Crystal, Space group, System, Theory, Calculated E_g^dir [eV]
osmium ditelluride (010), "Pnnm, no. 58", d_slab = 12.8 Å, HSE06 hybrid DFT, 0.530